PdNiGe (P4/nmm), neutral Ge-on-Ni antisite, 24-atom cell, from the pure elements | SevenNet-l3i5 (machine-learned potential) | formation energy 1.4 eV
SrCu₂SnSb₂ (P3̄m1), neutral tin antisite on the strontium site, supercell size: 24 atoms, reference: pure elements | r2SCAN | formation energy 3.1 eV
TiTaV₂O₆ (R3), neutral tantalum antisite on the vanadium site (site 1 of 2), supercell size: 40 atoms, reference: pure elements | mBEEF (remark: doubtful: it includes the strain energy of another functional's geometry) | formation energy 2.2 eV
Mg₄Au₃Bi (R3̄m), neutral boron interstitial, supercell size: 32 atoms, reference: pure elements | PBEsol | formation energy 2.2 eV
Ti₆GaSn₂ (P31m), neutral tin interstitial, supercell size: 27 atoms, reference: pure elements | rev-vdW-DF2 (remark: doubtful: it includes the strain energy of another functional's geometry) | formation energy 3.6 eV
CaMg₂Co₉ (R3̄m), neutral missing magnesium atom, supercell size: 36 atoms, reference: pure elements | optPBE-vdW (remark: doubtful: it includes the strain energy of another functional's geometry) | formation energy 2.4 eV
Ca₂Cu₃ZnGe₄ (P4̄m2), neutral germanium antisite on the copper site (5-fold site), supercell size: 30 atoms, reference: pure elements | r2SCAN | formation energy 0.6 eV
Ba₃Rh₂BiO₉ (P3̄m1), neutral carbon interstitial, supercell size: 30 atoms, reference: pure elements | optB88-vdW (remark: doubtful: it includes the strain energy of another functional's geometry) | formation energy -0.2 eV
SrCuAs (I4₁md), neutral copper antisite on the arsenic site, supercell size: 54 atoms, reference: pure elements | r2SCAN | formation energy 3.2 eV
Zr₄NbCN₄ (Cm), neutral carbon interstitial, supercell size: 30 atoms, reference: pure elements | PET-MAD-S 1.6 (machine-learned potential) | formation energy 3.7 eV
Ta₅W₂VC₈ (Cm), neutral missing carbon atom (next to 2 Ta, 2 V and 2 W), supercell size: 48 atoms, reference: pure elements | SevenNet-l3i5 (machine-learned potential) | formation energy -0.1 eV
MgCd3Zn2O6 (Pm), neutral Cd vacancy (site 3 of 3), 24-atom cell, from the pure elements | SevenNet-0 (machine-learned potential) | formation energy 4.6 eV
Pd₁₄CuBi (Amm2), neutral bismuth antisite on the palladium site (site 7 of 7), supercell size: 32 atoms, reference: pure elements | rev-vdW-DF2 (remark: doubtful: it includes the strain energy of another functional's geometry) | formation energy 0.2 eV
Sr2Mg6Sn3 (P31m), neutral Mg-on-Sn antisite, 33-atom cell, from the pure elements | mBEEF (remark: doubtful: it includes the strain energy of another functional's geometry) | formation energy 1.7 eV
NaScIn₂Cl₆ (R3), neutral missing indium atom (site 1 of 2), supercell size: 30 atoms, reference: pure elements | HSE06 (remark: doubtful: it includes the strain energy of another functional's geometry) | formation energy 1.6 eV
SrScSb (I4/mmm), neutral antimony antisite on the scandium site, supercell size: 30 atoms, reference: pure elements | MS-PBEl (remark: doubtful: it includes the strain energy of another functional's geometry) | formation energy -0.4 eV